DFT results

Calculations on BaSrCdSb2 in Cmc21 with r2SCAN yield a high-frequency dielectric constant of 10.18.
Calculations on As2Rb2Ti in Ibam, no. 72 with r2SCAN yield a high-frequency dielectric constant of 7.85.
Calculations on Li2ZrF6 in C2/c with r2SCAN yield a high-frequency dielectric constant of 2.42, a wavenumber of the softest optical phonon of 102 cm⁻¹, a highest zone-centre phonon wavenumber with the longitudinal-optical (LO) correction of 684 cm⁻¹, a largest principal refractive index of 1.58 and a maximum principal-axis Born charge Z* for Zr of 5.08 e.
With r2SCAN, we obtain for AgBiSe4Sr2 in Cmmm, no. 65 a high-frequency dielectric constant of 9.95.
With r2SCAN, we obtain for Sb2Se2S in P21/m a high-frequency dielectric constant of 11.07, a minimum optical phonon frequency at q = 0 of 34 cm⁻¹, a highest zone-centre phonon wavenumber with the longitudinal-optical (LO) correction of 341 cm⁻¹ and an average frequency of the IR-active modes of 46 cm⁻¹.
With HSE06, we obtain for BiCs2F6Tl in Fm-3m, no. 225 a high-frequency dielectric constant of 2.57, a wavenumber of the softest optical phonon of -72 cm⁻¹ and a highest vibrational frequency of 451 cm⁻¹.
With r2SCAN, we obtain for BaSn3I8 in R-3m a high-frequency dielectric constant of 5.52.
With r2SCAN, we obtain for Cl12Cs3Ge3Sc in R3m, no. 160 a high-frequency dielectric constant of 3.47.